DFT results

amorphous In-Si-Zn-O (cation ratio In:Si:Zn = 88:6:6) was studied in r2SCAN with HSE06's shift (remark: a learned potential made the glass), where its optical constant n at 633 nm equals 2.105.
Within r2SCAN, amorphous hafnium zirconium niobium oxide (Hf0.74Zr0.14Nb0.12O2.06) (remark: a learned potential made the glass) is found to have a static relative permittivity of 20.8.
Within r2SCAN with HSE06's shift, amorphous silicon aluminum boron oxide (Si0.48Al0.32B0.2O1.74) (remark: a learned potential made the glass) is found to have a calculated E_Tauc of 6.97 eV and an optical constant n at 633 nm of 1.496.
Within r2SCAN, amorphous tin zinc hafnium oxide (Sn0.68Zn0.23Hf0.09O1.77) (remark: a learned potential made the glass) is found to have a static relative permittivity of 14.2.
amorphous Si-P-O (cation ratio Si:P = 82:18) was studied in r2SCAN+rVV10 (remark: a learned potential made the glass), where its mass density ρm equals 2.310 g/cm³, its Young's modulus (Y) equals 62.3 GPa, its mean cationic coordination number ⟨CN⟩ equals 4.03, its average bond length equals 1.609 angstrom and its ΔEf equals -2.81 eV atom⁻¹.
Within r2SCAN, amorphous Co-Fe-B-Nb (28 at.% Fe, 27 at.% B and 5 at.% Nb, balance Co) (remark: a learned potential made the glass) is found to have a mass density ρm of 7.805 g/cm³, an average coordination number of 11.9, an average bond length of 2.416 angstrom and a ΔEf of -0.0371 eV atom⁻¹.
Within r2SCAN, amorphous Fe-Co-P (23 at.% Co and 11 at.% P, balance Fe) (remark: a learned potential made the glass) is found to have a mass density ρm of 7.601 g/cm³, an average coordination number of 12.6, an average bond length of 2.569 angstrom and a ΔEf of -0.0401 eV atom⁻¹.
amorphous SiTaON (22.4 at.% Si, 12.6 at.% Ta, 42.9 at.% O and 22.1 at.% N) was studied in r2SCAN (remark: a learned potential made the glass), where its formation energy E_f equals -2.189 eV atom⁻¹.